Calculated properties

[DFT-PBE] NiAl (nickel monoaluminide) (space group #129): DOS near EF (about ±0.2 eV) = 0.580 states/eV per atom, average vF = 4.951 10⁵ m/s